First-principles data

Task: estimate the DFT-r2SCAN result for an O atom (neighbours Ga at 1.90 Å (which has 4 O), Ga at 1.93 Å (4 O), Ga at 1.96 Å (5 O); 2.3 Å from the defect) at an O vacancy holding one H (charge +1; as H on metal; the missing O was bonded to 3 Ga; nearest metals Ga at 1.9 Å, Ga at 1.9 Å, Ga at 2.2 Å, Ga at 3.2 Å and Ga at 3.4 Å) in non-crystalline Ga<sub>2</sub>O<sub>3</sub> (remark: not checked against measurements; a learned potential made the glass; without the cell's charged background, about 0.2 eV higher per unit of positive charge; with the core hole its sign may differ).
Answer: initial-state O 1s binding-energy shift (relative to its element's mean in the defect-free film) 0.62 eV and initial-state O 1s binding-energy shift (relative to the same atom without the defect) 0.96 eV

Task: estimate the DFT-r2SCAN result for an O atom (bonded to 3 Zn; 3.12 Å from the defect) at interstitial H (charge -1; as H on metal; nearest metals Zn at 1.6 Å, Zn at 1.7 Å, Zn at 3.2 Å, Zn at 3.2 Å and Zn at 3.2 Å) in In-Zn-O in the amorphous phase (In:Zn at. ratio 1:2) (remark: not checked against measurements; a learned potential made the glass; usually not the lowest form at this charge; without the cell's charged background, about 0.2 eV higher per unit of positive charge; with the core hole its sign may differ).
Answer: initial-state O 1s binding-energy shift (relative to its element's mean in the defect-free film) -0.51 eV and initial-state O 1s binding-energy shift (relative to the same atom without the defect) -0.08 eV

Q: What does DFT-r2SCAN give for an O atom (bonded to 4 In; 2.94 Å from the defect) at an O vacancy (charge 0; the missing O was bonded to 3 In; nearest metals In at 1.6 Å, In at 2.0 Å, In at 2.4 Å, Zn at 3.1 Å and In at 3.5 Å) in In-Zn-O in the amorphous phase (In:Zn at. ratio 2:1) (remark: not checked against measurements; a learned potential made the glass; with the core hole its sign may differ)?
A: The initial-state O 1s binding-energy shift (relative to its element's mean in the defect-free film) is 0.40 eV and the initial-state O 1s binding-energy shift (relative to the same atom without the defect) is -0.08 eV.

Task: estimate the DFT-r2SCAN result for an O atom (bonded to 2 In and 1 Ga; 3.07 Å from the defect) at interstitial H (charge +1; as a hydroxyl; nearest metals Ga at 2.2 Å, Ga at 2.4 Å, Ga at 2.7 Å, Ga at 2.7 Å and Ga at 2.8 Å) in amorphous In-Ga oxide (In:Ga = 1:2) (remark: not checked against measurements; a learned potential made the glass; includes a lasting rearrangement of the glass; without the cell's charged background, about 0.2 eV higher per unit of positive charge; with the core hole its sign may differ).
Answer: initial-state O 1s binding-energy shift (relative to its element's mean in the defect-free film) -0.18 eV and initial-state O 1s binding-energy shift (relative to the same atom without the defect) -0.01 eV

Q: What does DFT-r2SCAN give for an O atom (bonded to 2 In and 2 Zn; 2.78 Å from the defect) at an O vacancy holding one H (charge -1; as H on metal; the missing O was bonded to 1 In and 3 Zn; nearest metals Zn at 1.7 Å, In at 1.8 Å, Zn at 2.2 Å, Zn at 2.5 Å and Zn at 3.5 Å) in amorphous In-Ga-Zn oxide (In:Ga:Zn = 1:1:2) (remark: not checked against measurements; a learned potential made the glass; it may ionize in a larger cell; metals trap two of the electrons, and in HSE06 such forms are almost never as stable as charge +1; without the cell's charged background, about 0.2 eV higher per unit of positive charge; with the core hole its sign may differ)?
A: The initial-state O 1s binding-energy shift (relative to its element's mean in the defect-free film) is 0.43 eV and the initial-state O 1s binding-energy shift (relative to the same atom without the defect) is -0.07 eV.

Task: estimate the DFT-r2SCAN result for an O atom (neighbours Zn at 2.01 Å (which has 4 O), Zn at 2.01 Å (5 O), In at 2.09 Å (5 O), Zn at 2.10 Å (4 O)) in amorphous In-Zn oxide (In:Zn = 1:3) (defect-free, quenched sample 6) (remark: not checked against measurements; a learned potential made the glass).
Answer: initial-state O 1s binding-energy shift (relative to its element's mean in the defect-free film) 0.12 eV

Q: What does DFT-r2SCAN give for an O atom (bonded to 1 Ga and 3 Zn; 3.01 Å from the defect) at an O vacancy holding one H (charge +1; as H on metal; the missing O was bonded to 2 In, 1 Ga and 1 Zn; nearest metals Ga at 1.7 Å, In at 2.2 Å, In at 2.5 Å, Zn at 2.5 Å and Ga at 3.2 Å) in amorphous In-Ga-Zn-O (In:Ga:Zn = 2:1:3) (remark: not checked against measurements; a learned potential made the glass; without the cell's charged background, about 0.2 eV higher per unit of positive charge; with the core hole its sign may differ)?
A: The initial-state O 1s binding-energy shift (relative to its element's mean in the defect-free film) is 0.41 eV and the initial-state O 1s binding-energy shift (relative to the same atom without the defect) is 0.28 eV.

Q: What does DFT-r2SCAN give for an O atom (bonded to 3 Ga; 3.55 Å from the defect) at interstitial H (charge -1; as H on metal; nearest metals Ga at 1.6 Å, Ga at 2.5 Å, Ga at 2.9 Å, Ga at 3.0 Å and Ga at 3.2 Å) in Ga-Zn-O in the amorphous phase (Ga:Zn at. ratio 2:1) (remark: not checked against measurements; a learned potential made the glass; usually not the lowest form at this charge; without the cell's charged background, about 0.2 eV higher per unit of positive charge; with the core hole its sign may differ)?
A: The initial-state O 1s binding-energy shift (relative to its element's mean in the defect-free film) is -0.21 eV and the initial-state O 1s binding-energy shift (relative to the same atom without the defect) is -0.55 eV.

Q: What does DFT-r2SCAN give for an O atom (bonded to 1 Ga and 2 Zn; 2.68 Å from the defect) at interstitial H (charge -1; as a hydroxyl; nearest metals Zn at 2.4 Å, Zn at 2.4 Å, Zn at 2.5 Å, Ga at 2.6 Å and Zn at 2.8 Å) in amorphous Ga-Zn oxide (Ga:Zn = 1:5) (remark: not checked against measurements; a learned potential made the glass; metals trap two of the electrons, and in HSE06 such forms are almost never as stable as charge +1; without the cell's charged background, about 0.2 eV higher per unit of positive charge; with the core hole its sign may differ)?
A: The initial-state O 1s binding-energy shift (relative to its element's mean in the defect-free film) is -0.47 eV and the initial-state O 1s binding-energy shift (relative to the same atom without the defect) is -0.33 eV.

Task: estimate the DFT-r2SCAN result for an O atom (bonded to 2 Ga and 1 Zn; 2.75 Å from the defect) at an O vacancy (charge 0; the missing O was bonded to 1 In, 1 Ga and 2 Zn; nearest metals In at 1.6 Å, Ga at 1.9 Å, Zn at 2.1 Å, Zn at 2.1 Å and Zn at 3.5 Å) in amorphous In-Ga-Zn-O (In:Ga:Zn = 1:3:6) (remark: not checked against measurements; a learned potential made the glass; with the core hole its sign may differ).
Answer: initial-state O 1s binding-energy shift (relative to its element's mean in the defect-free film) 0.11 eV and initial-state O 1s binding-energy shift (relative to the same atom without the defect) 0.04 eV

Task: estimate the DFT-r2SCAN result for an O atom (bonded to 3 In and 1 Ga; to 2 In and 1 Ga without the defect; 3.66 Å from the defect) at two interstitial H from a split H2 (charge 0; as one H on metal and a hydroxyl; the metals nearest to either H are Zn at 1.6 Å, Zn at 1.9 Å, Ga at 2.3 Å, Zn at 2.5 Å and In at 2.7 Å) in amorphous In-Ga-Zn-O (In:Ga:Zn = 3:1:2) (remark: not checked against measurements; a learned potential made the glass; includes a lasting rearrangement of the glass; with the core hole its sign may differ).
Answer: initial-state O 1s binding-energy shift (relative to its element's mean in the defect-free film) 0.49 eV and initial-state O 1s binding-energy shift (relative to the same atom without the defect) 0.52 eV

Task: estimate the DFT-r2SCAN result for an O atom (bonded to 1 In and 2 Ga; 3.69 Å from the defect) at an O vacancy (charge 0; the missing O was bonded to 1 In, 1 Ga and 1 Zn; nearest metals In at 1.3 Å, Ga at 1.7 Å, Zn at 3.2 Å, In at 3.4 Å and Zn at 3.5 Å) in amorphous In-Ga-Zn-O (In:Ga:Zn = 1:2:1) (remark: not checked against measurements; a learned potential made the glass; includes a lasting rearrangement of the glass; with the core hole its sign may differ).
Answer: initial-state O 1s binding-energy shift (relative to its element's mean in the defect-free film) 0.14 eV and initial-state O 1s binding-energy shift (relative to the same atom without the defect) -0.14 eV

Task: estimate the DFT-r2SCAN result for an O atom (bonded to 4 Zn; 2.56 Å from the defect) at an O vacancy holding two H (charge +2; as one H on metal and a hydroxyl; the missing O was bonded to 4 Zn; nearest metals Zn at 1.8 Å, Zn at 1.9 Å, Zn at 2.1 Å, Zn at 2.4 Å and Zn at 3.4 Å) in Ga-Zn-O in the amorphous phase (Ga:Zn at. ratio 1:2) (remark: not checked against measurements; a learned potential made the glass; without the cell's charged background, about 0.2 eV higher per unit of positive charge; with the core hole its sign may differ).
Answer: initial-state O 1s binding-energy shift (relative to its element's mean in the defect-free film) -0.04 eV and initial-state O 1s binding-energy shift (relative to the same atom without the defect) 0.38 eV

Task: estimate the DFT-r2SCAN result for an O atom (bonded to 3 In; 3.42 Å from the defect) at an O vacancy holding one H (charge +1; as H on metal; the missing O was bonded to 3 In; nearest metals In at 2.2 Å, In at 2.5 Å, In at 2.6 Å, In at 2.8 Å and Ga at 3.0 Å) in In-Ga-O in the amorphous phase (In:Ga at. ratio 3:1) (remark: not checked against measurements; a learned potential made the glass; without the cell's charged background, about 0.2 eV higher per unit of positive charge; with the core hole its sign may differ).
Answer: initial-state O 1s binding-energy shift (relative to its element's mean in the defect-free film) -0.19 eV and initial-state O 1s binding-energy shift (relative to the same atom without the defect) 0.13 eV

Task: estimate the DFT-r2SCAN result for an O atom (bonded to 2 In and 1 Ga; 3.23 Å from the defect) at interstitial H (charge +1; as a hydroxyl; nearest metals Ga at 2.3 Å, Ga at 2.6 Å, Ga at 2.8 Å, Ga at 2.8 Å and Ga at 2.8 Å) in amorphous In-Ga oxide (In:Ga = 1:5) (remark: not checked against measurements; a learned potential made the glass; without the cell's charged background, about 0.2 eV higher per unit of positive charge; with the core hole its sign may differ).
Answer: initial-state O 1s binding-energy shift (relative to its element's mean in the defect-free film) 0.21 eV and initial-state O 1s binding-energy shift (relative to the same atom without the defect) 0.24 eV

Q: What does DFT-r2SCAN give for an O atom (bonded to 1 In, 1 Ga and 1 Zn; 3.92 Å from the defect) at an O vacancy (charge 0; the missing O was bonded to 2 In and 2 Zn; nearest metals In at 1.7 Å, Zn at 1.7 Å, In at 2.4 Å, Zn at 2.7 Å and Zn at 3.1 Å) in amorphous In-Ga-Zn-O (In:Ga:Zn = 5:1:6) (remark: not checked against measurements; a learned potential made the glass; with the core hole its sign may differ)?
A: The initial-state O 1s binding-energy shift (relative to its element's mean in the defect-free film) is -0.24 eV and the initial-state O 1s binding-energy shift (relative to the same atom without the defect) is 0.05 eV.

Task: estimate the DFT-r2SCAN result for an O atom (bonded to 1 In, 1 Ga and 1 Zn; to 1 In, 2 Ga and 1 Zn without the defect; 3.03 Å from the defect) at an O vacancy (charge +2; the missing O was bonded to 1 In, 2 Ga and 1 Zn; nearest metals In at 2.0 Å, Ga at 2.0 Å, Zn at 2.2 Å, Ga at 2.4 Å and Ga at 3.4 Å) in amorphous In-Ga-Zn oxide (In:Ga:Zn = 2:3:1) (remark: not checked against measurements; a learned potential made the glass; includes a lasting rearrangement of the glass; without the cell's charged background, about 0.2 eV higher per unit of positive charge; with the core hole its sign may differ).
Answer: initial-state O 1s binding-energy shift (relative to its element's mean in the defect-free film) 0.10 eV and initial-state O 1s binding-energy shift (relative to the same atom without the defect) -0.24 eV

Q: What does DFT-r2SCAN give for an O atom (bonded to 2 In and 2 Zn; 2.83 Å from the defect) at interstitial H (charge -1; as H on metal; nearest metals Zn at 1.6 Å, Zn at 1.7 Å, Zn at 2.4 Å, Zn at 2.5 Å and In at 3.1 Å) in In-Zn-O in the amorphous phase (In:Zn at. ratio 1:5) (remark: not checked against measurements; a learned potential made the glass; usually not the lowest form at this charge; without the cell's charged background, about 0.2 eV higher per unit of positive charge; with the core hole its sign may differ)?
A: The initial-state O 1s binding-energy shift (relative to its element's mean in the defect-free film) is 0.16 eV and the initial-state O 1s binding-energy shift (relative to the same atom without the defect) is 0.02 eV.

Q: What does DFT-r2SCAN give for an O atom (bonded to 4 In and 1 Zn; to 3 In without the defect; 3.55 Å from the defect) at an O vacancy holding one H (charge -1; as H on metal; the missing O was bonded to 2 In and 1 Ga; nearest metals In at 1.6 Å, In at 2.1 Å, Ga at 2.4 Å, Zn at 3.6 Å and In at 3.9 Å) in amorphous In-Ga-Zn-O (In:Ga:Zn = 10:1:1) (remark: not checked against measurements; a learned potential made the glass; it may ionize in a larger cell; metals trap two of the electrons, and in HSE06 such forms are almost never as stable as charge +1; without the cell's charged background, about 0.2 eV higher per unit of positive charge; with the core hole its sign may differ)?
A: The initial-state O 1s binding-energy shift (relative to its element's mean in the defect-free film) is -0.21 eV and the initial-state O 1s binding-energy shift (relative to the same atom without the defect) is 0.11 eV.

Q: What does DFT-r2SCAN give for an O atom (bonded to 2 In and 1 Ga; 2.92 Å from the defect) at an O vacancy (charge 0; the missing O was bonded to 2 In and 1 Ga; nearest metals In at 1.5 Å, In at 1.8 Å, Ga at 2.2 Å, In at 3.6 Å and Ga at 3.7 Å) in amorphous In-Ga-Zn-O (In:Ga:Zn = 3:2:1) (remark: not checked against measurements; a learned potential made the glass; the structure isn't a minimum in HSE06; with the core hole its sign may differ)?
A: The initial-state O 1s binding-energy shift (relative to its element's mean in the defect-free film) is -0.07 eV and the initial-state O 1s binding-energy shift (relative to the same atom without the defect) is 0.26 eV.

Q: What does DFT-r2SCAN give for an O atom (bonded to 2 Ga and 1 Zn; 3.50 Å from the defect) at interstitial H (charge +1; as a hydroxyl; nearest metals Ga at 2.4 Å, Zn at 2.6 Å, In at 3.0 Å, Ga at 3.1 Å and Zn at 3.3 Å) in amorphous In-Ga-Zn-O (In:Ga:Zn = 1:3:2) (remark: not checked against measurements; a learned potential made the glass; without the cell's charged background, about 0.2 eV higher per unit of positive charge; with the core hole its sign may differ)?
A: The initial-state O 1s binding-energy shift (relative to its element's mean in the defect-free film) is 0.24 eV and the initial-state O 1s binding-energy shift (relative to the same atom without the defect) is 0.17 eV.

Task: estimate the DFT-r2SCAN result for an O atom (bonded to 2 In and 1 Ga; 3.90 Å from the defect) at an O vacancy holding one H (charge +1; as H on metal; the missing O was bonded to 2 In and 1 Ga; nearest metals In at 1.9 Å, Ga at 2.0 Å, In at 2.5 Å, In at 3.4 Å and In at 3.4 Å) in In-Ga-O in the amorphous phase (In:Ga at. ratio 2:1) (remark: not checked against measurements; a learned potential made the glass; without the cell's charged background, about 0.2 eV higher per unit of positive charge; with the core hole its sign may differ).
Answer: initial-state O 1s binding-energy shift (relative to its element's mean in the defect-free film) -0.01 eV and initial-state O 1s binding-energy shift (relative to the same atom without the defect) 0.08 eV

Q: What does DFT-r2SCAN give for an O atom (bonded to 3 In and 1 Ga; 3.40 Å from the defect) at interstitial H (charge -1; as a hydroxyl; nearest metals Ga at 2.5 Å, In at 2.7 Å, Ga at 2.7 Å, In at 2.9 Å and Ga at 3.1 Å) in amorphous In-Ga-Zn oxide (In:Ga:Zn = 3:1:1) (remark: not checked against measurements; a learned potential made the glass; it may ionize in a larger cell; metals trap two of the electrons, and in HSE06 such forms are almost never as stable as charge +1; includes a lasting rearrangement of the glass; without the cell's charged background, about 0.2 eV higher per unit of positive charge; with the core hole its sign may differ)?
A: The initial-state O 1s binding-energy shift (relative to its element's mean in the defect-free film) is -0.13 eV and the initial-state O 1s binding-energy shift (relative to the same atom without the defect) is 0.17 eV.

Task: estimate the DFT-r2SCAN result for an O atom (bonded to 2 In, 1 Ga and 1 Zn; 2.88 Å from the defect) at an O vacancy holding one H (charge -1; as H on metal; the missing O was bonded to 2 Ga and 1 Zn; nearest metals Ga at 1.5 Å, Ga at 1.5 Å, Zn at 2.1 Å, Zn at 3.5 Å and Zn at 3.6 Å) in amorphous In-Ga-Zn-O (In:Ga:Zn = 1:4:1) (remark: not checked against measurements; a learned potential made the glass; metals trap two of the electrons, and in HSE06 such forms are almost never as stable as charge +1; without the cell's charged background, about 0.2 eV higher per unit of positive charge; with the core hole its sign may differ).
Answer: initial-state O 1s binding-energy shift (relative to its element's mean in the defect-free film) 0.10 eV and initial-state O 1s binding-energy shift (relative to the same atom without the defect) -0.15 eV

Task: estimate the DFT-r2SCAN result for an O atom (bonded to 4 In; 3.11 Å from the defect) at an O vacancy (charge +2; the missing O was bonded to 3 In; nearest metals In at 2.1 Å, In at 2.2 Å, In at 2.5 Å, In at 3.4 Å and In at 3.8 Å) in non-crystalline In<sub>2</sub>O<sub>3</sub> (remark: not checked against measurements; a learned potential made the glass; without the cell's charged background, about 0.2 eV higher per unit of positive charge; with the core hole its sign may differ).
Answer: initial-state O 1s binding-energy shift (relative to its element's mean in the defect-free film) 0.12 eV and initial-state O 1s binding-energy shift (relative to the same atom without the defect) 0.01 eV

Q: What does DFT-r2SCAN give for an O atom (bonded to 1 Ga and 2 Zn; 3.56 Å from the defect) at interstitial H (charge +1; as a hydroxyl; nearest metals Zn at 2.4 Å, Zn at 2.5 Å, Zn at 2.5 Å, Ga at 3.0 Å and Zn at 3.0 Å) in Ga-Zn-O in the amorphous phase (Ga:Zn at. ratio 1:1) (remark: not checked against measurements; a learned potential made the glass; without the cell's charged background, about 0.2 eV higher per unit of positive charge; with the core hole its sign may differ)?
A: The initial-state O 1s binding-energy shift (relative to its element's mean in the defect-free film) is -0.74 eV and the initial-state O 1s binding-energy shift (relative to the same atom without the defect) is 0.01 eV.

Task: estimate the DFT-r2SCAN result for an O atom (bonded to 1 In, 1 Ga and 1 Zn; 3.30 Å from the defect) at an O vacancy with one H 2.7 Å away (charge -1; as H on metal; the missing O was bonded to 2 In and 1 Zn; the metals nearest to the vacant site are Zn at 1.7 Å, In at 1.7 Å, In at 2.3 Å, Zn at 3.2 Å and In at 3.3 Å) in underdense amorphous InGaZnO<sub>4</sub> of density 5.53 g/cm³ (remark: not checked against measurements; a learned potential made the glass; metals trap two of the electrons, and in HSE06 such forms are almost never as stable as charge +1; without the cell's charged background, about 0.2 eV higher per unit of positive charge; with the core hole its sign may differ).
Answer: initial-state O 1s binding-energy shift (relative to its element's mean in the defect-free film) -0.31 eV and initial-state O 1s binding-energy shift (relative to the same atom without the defect) -0.13 eV

Task: estimate the DFT-r2SCAN result for an O atom (bonded to 3 Ga; 3.36 Å from the defect) at an O vacancy (charge +2; the missing O was bonded to 3 Ga; nearest metals Ga at 1.8 Å, Ga at 1.9 Å, Ga at 2.6 Å, Ga at 3.2 Å and Ga at 3.3 Å) in amorphous Ga-Zn oxide (Ga:Zn = 5:1) (remark: not checked against measurements; a learned potential made the glass; includes a lasting rearrangement of the glass; without the cell's charged background, about 0.2 eV higher per unit of positive charge; with the core hole its sign may differ).
Answer: initial-state O 1s binding-energy shift (relative to its element's mean in the defect-free film) 0.58 eV and initial-state O 1s binding-energy shift (relative to the same atom without the defect) 0.22 eV

Task: estimate the DFT-r2SCAN result for an O atom (bonded to 1 In and 2 Zn; 2.88 Å from the defect) at interstitial H (charge -1; as H on metal; nearest metals Zn at 1.7 Å, In at 2.2 Å, In at 2.4 Å, Zn at 3.1 Å and In at 3.1 Å) in In-Zn-O in the amorphous phase (In:Zn at. ratio 5:1) (remark: not checked against measurements; a learned potential made the glass; usually not the lowest form at this charge; includes a lasting rearrangement of the glass; without the cell's charged background, about 0.2 eV higher per unit of positive charge; with the core hole its sign may differ).
Answer: initial-state O 1s binding-energy shift (relative to its element's mean in the defect-free film) -0.47 eV and initial-state O 1s binding-energy shift (relative to the same atom without the defect) 0.07 eV

Q: What does DFT-r2SCAN give for an O atom (bonded to 2 In and 1 Ga; 2.85 Å from the defect) at an O vacancy (charge 0; the missing O was bonded to 1 In, 2 Ga and 1 Zn; nearest metals Ga at 1.6 Å, Ga at 1.6 Å, In at 2.2 Å, Zn at 2.4 Å and In at 3.7 Å) in amorphous In-Ga-Zn oxide (In:Ga:Zn = 2:1:1) (remark: not checked against measurements; a learned potential made the glass; with the core hole its sign may differ)?
A: The initial-state O 1s binding-energy shift (relative to its element's mean in the defect-free film) is -0.35 eV and the initial-state O 1s binding-energy shift (relative to the same atom without the defect) is 0.10 eV.

Task: estimate the DFT-r2SCAN result for an O atom (bonded to 4 In; 3.08 Å from the defect) at an O vacancy (charge +2; the missing O was bonded to 4 In; nearest metals In at 2.3 Å, In at 2.5 Å, In at 2.7 Å, In at 2.8 Å and Zn at 3.1 Å) in In-Zn-O in the amorphous phase (In:Zn at. ratio 1:1) (remark: not checked against measurements; a learned potential made the glass; includes a lasting rearrangement of the glass; without the cell's charged background, about 0.2 eV higher per unit of positive charge; with the core hole its sign may differ).
Answer: initial-state O 1s binding-energy shift (relative to its element's mean in the defect-free film) 0.29 eV and initial-state O 1s binding-energy shift (relative to the same atom without the defect) 0.16 eV